DFT results

Formula  Space group  Method  Result
SrPbTe₂  P4/mmm  r2SCAN+rVV10  effective mass of conduction electrons within the a–b plane 0.13 m_e; electron effective mass along c 0.67 m_e
YPtGa₅  P4/mmm  r2SCAN  occupation n_4p per Ga atom 2.0; occupied Ga 4p band center relative to the Fermi level -3.93 eV
MgAg₆In₅  C2/m  r2SCAN  E_f -0.01 eV per atom
BiSb₂As  R3m  r2SCAN+rVV10  distance between the nearest antimony and arsenic atoms 2.75 Å; distance between the nearest bismuth and antimony atoms 2.93 Å